Computed values

According to HSE06 hybrid DFT, a (100) film of Sc5GeS5 (about 11 Å thick (on the ordered crystal's own axes), with Y for the outermost Sc) has a calculated electronic band gap of 0.00 eV.
At the DFT (PBEsol) level, the Ge<sub>V</sub> defect in B2 VRu (Pm-3m, cubic) (1 in 16) shows a density of states within about 0.4 eV of the Fermi energy of 1.430 states/eV per atom, a spin polarisation near the Fermi level of 4.64 %, a net μ<sub>spin</sub> per cell of 1.627 μB and a largest local magnetic moment (spin contribution) of 0.408 μB.
According to r2SCAN meta-GGA, BaPbUCoO<sub>6</sub> (F-43m, cubic) (remark: doubtful) has a density of states within about 0.4 eV of the Fermi energy of 0.516 states/eV per atom and a spin polarisation near the Fermi level of -64.78 %.
According to DFT (PBEsol), LaRu2Ge2 (I4/mmm) has a formation energy of -0.68 eV/atom.
According to r2SCAN meta-GGA, the Fe<sub>Al</sub> defect (site 2 of 5) in RuPtNi<sub>3</sub>Al<sub>5</sub> (P4mm, tetragonal) (1 in 20) has a lattice parameter a of 2.980 Å, a c of 14.19 Å, an average nearest-neighbor distance at the 14-coordinate dopant site of 2.669 Å and a change in average atomic volume of -0.088 %.
At the DFT (PBEsol) level, WFePd<sub>6</sub> (P4/mmm, tetragonal) shows a density of states within about 0.4 eV of the Fermi energy of 0.926 states/eV per atom, a spin polarisation near the Fermi level of -48.57 % and a largest local magnetic moment (spin contribution) of 3.338 μB.
At the r2SCAN meta-GGA level, IrNi<sub>2</sub>Sb<sub>6</sub> (P-31m, trigonal) shows a density of states within about 0.2 eV of the Fermi energy of 0.283 states/eV per atom.
According to r2SCAN meta-GGA, Pd substituting for Rh in CrIr2Rh (Ama2) (1 in 8) has a ΔE<sub>sub</sub> of 0.49 eV.
According to r2SCAN meta-GGA, the (11-20) facet of Nb<sub>4</sub>SnC<sub>2</sub>S (P-6m2, hexagonal) (4.9 Å film) has a mean nearest-neighbour distance of 2.259 Å, a slab thickness between the outermost nuclei of 3.960 Å and a minimum nearest-neighbour distance of 2.078 Å.
At the r2SCAN meta-GGA level, Mg<sub>3</sub>Y<sub>3</sub>Zn<sub>2</sub>Al (P-62m, hexagonal) shows an atomic volume of 23.1 Å³ per atom.
At the r2SCAN meta-GGA level, the (010) facet of Cs<sub>2</sub>PbSbH (P2<sub>1</sub>/m, monoclinic) (9.3 Å film) shows a surface energy per unit area of 0.30 J/m^2.
According to SOGGA11, Ca<sub>6</sub>SeTe<sub>5</sub> (C2/m, monoclinic) has a formation energy of -1.77 eV/atom.
According to HSE06 hybrid DFT, the Cu<sub>Ru</sub> defect (site 2 of 2) in 6H-BaRuO<sub>3</sub> (1 in 6) has a spin polarisation near the Fermi level of -38.62 %, a net μ<sub>spin</sub> per cell of 1 μB and a largest local magnetic moment (spin contribution) of 1.662 μB.
At the HISS level, the (001) facet of LaCo<sub>4</sub>B<sub>4</sub> (P4<sub>2</sub>/n, tetragonal) (7.5 Å film) shows a calculated electronic band gap of 0.00 eV.
At the r2SCAN meta-GGA level, the (10-10) facet of Zr<sub>3</sub>C<sub>2</sub>N (P-3m1, trigonal) (11.4 Å film) shows a density of states within about 0.2 eV of the Fermi energy of 0.388 states/eV per atom.
According to DFT (PBEsol), Cs3Bi3S3Te2Se (Cm) has a bulk modulus B<sub>0</sub> of 34 GPa.
According to rVV10, AuSb<sub>2</sub>S<sub>2</sub> (P2<sub>1</sub>/m, monoclinic) has a bulk modulus B<sub>0</sub> of 38 GPa.
According to HSE06 hybrid DFT, the B<sub>C</sub> defect in Ti<sub>3</sub>AuC (Pm-3m, cubic) (1 in 8) has a ΔE<sub>sub</sub> of 1.44 eV.
At the r2SCAN+rVV10 level, the (10-10) facet of La<sub>2</sub>Cu<sub>3</sub>Si (P6<sub>3</sub>/mmc, hexagonal) (14.3 Å film) shows a surface energy per unit area of 1.19 J/m^2.
At the OFR2 level, the V<sub>C</sub><sup>0</sup> defect (next to 3 Ta and 3 W) in Ti<sub>2</sub>WTa<sub>2</sub>C<sub>5</sub> (R3m, rhombohedral) (40-atom cell, from the pure elements) (remark: doubtful: it includes the strain energy of another functional's geometry) shows a formation energy of -0.20 eV.
According to r2SCAN+SOC, Ge<sub>3</sub>Si<sub>6</sub>C (Imm2, orthorhombic) (remark: doubtful: the average over energy may be far from the value at the Fermi level itself, and can even change the other way) has a density of states within about 0.4 eV of the Fermi energy of 0.051 states/eV per atom.
At the revTPSS level, the (11-20) facet of FrCrSe<sub>2</sub> (R3m, rhombohedral) (3.9 Å film) shows a largest local magnetic moment (spin contribution) of 3.094 μB.
At the DFT-LDA level, the (110) facet of Ga<sub>2</sub>GeTe (I-42d, tetragonal) (12.6 Å film) shows an E<sub>vac</sub> − E<sub>CBM</sub> of 4.28 eV.
According to r2SCAN meta-GGA, the (100) surface of La2YNi2B2N3 (I4/mmm) (3.6 Å film) has a surface energy per unit area of 1.49 J/m^2.